Calculations on a surface Al atom (bonded to 6 Ru and 3 Al, and to C and S of the adsorbate; 0.2 Å below the adsorbate-free surface's top heavy atom) beside reacted thiophene (rearranged) on pristine RuAl(110) (coverage 1.00 × 10¹⁴ cm⁻²) with r²SCAN+rVV10 (remark: other products may be lower) yield a minimum Al–Ru bond length of 2.41 Å, a longest Al–Ru bond length of 2.63 Å, a d_min(Al–Al) of 2.80 Å, a maximum Al–Al bond length of 2.94 Å, an Al(surface)-C(adsorbate) bond distance of 2.12 Å and an Al(surface)-S(adsorbate) bond distance of 2.37 Å.